Computed values

| formula | system | functional | remark | (0/-1) charge transition level above the VBM of amorphous InGaZnO₄ [eV] |
|---|---|---|---|---|
| Si-site Ga near the a-SiO₂/a-InGaZnO₄ interface | 5.7 Å into the amorphous SiO2 from interface 2, at a site bonded to 4 O | HISS | one site in one model; a metastable level in HSE06; the same calculation in HSE06 missed its lab check | 1.24 |